amorphous indium gallium oxide with an atomic In:Ga ratio of 1:5, Ga atom (bonded to 4 O at 1.80 to 1.89 Å), defect-free, quenched sample 2 by HSE06 on r2SCAN geometries (remark: such values missed their lab check; a learned potential made the glass) => quadrupole coupling C_Q of ⁷¹Ga -18.6 MHz
amorphous InGaZnO₄ cooled from the melt at 270 K/ps, Ga atom (bonded to 4 O; to 5 O without the defect; 3.88 Å from the defect) at interstitial H (charge -1; as H on metal; nearest metals Zn at 1.6 Å, In at 2.1 Å, Ga at 2.3 Å, Ga at 2.9 Å and Ga at 3.0 Å) by HSE06 on r2SCAN geometries (remark: such values missed their lab check; a learned potential made the glass; usually not the lowest form at this charge) => quadrupole coupling C_Q of ⁷¹Ga 19.7 MHz
am-Ga₂O₃, Ga atom (with a share of the trapped electrons; neighbours O at 1.87, 1.87 and 1.88 Å; nearest metal Ga at 2.36 Å; 4.85 Å from the defect) at an O vacancy holding one H (charge -1; as H on metal; the missing O was bonded to 3 Ga; nearest metals Ga at 1.6 Å, Ga at 1.9 Å, Ga at 2.4 Å, Ga at 3.2 Å and Ga at 3.5 Å) by LAK on r2SCAN geometries (remark: such values missed their lab check; a learned potential made the glass; metals trap two of the electrons, and in HSE06 such forms are almost never as stable as charge +1) => quadrupole coupling C_Q of ⁷¹Ga -27.7 MHz, field-gradient asymmetry η 0.26
amorphous indium gallium zinc oxide with an atomic ratio of In:Ga:Zn = 4:2:3, Ga atom (bonded to 4 O; 2.39 Å from the defect) at interstitial H (charge -1; as a hydroxyl; nearest metals Ga at 2.4 Å, Zn at 2.6 Å, Zn at 2.8 Å, In at 2.9 Å and Ga at 3.0 Å) by HSE06 on r2SCAN geometries (remark: such values missed their lab check; a learned potential made the glass; metals trap two of the electrons, and in HSE06 such forms are almost never as stable as charge +1) => quadrupole coupling C_Q of ⁷¹Ga 16.0 MHz